Computed values

At the PBEsol on rescaled r²SCAN geometries level, a self-supporting film (orientation (110), thickness 0.22 nm) of Al3Ru2 (space group I4/mmm, No. 139) (1 atomic layer) (remark: not checked against measurements) shows an excess energy with respect to bulk at 0 K of 1.797 eV atom⁻¹ and an excess energy per unit nominal surface area at 0 K of 2.32 J m⁻².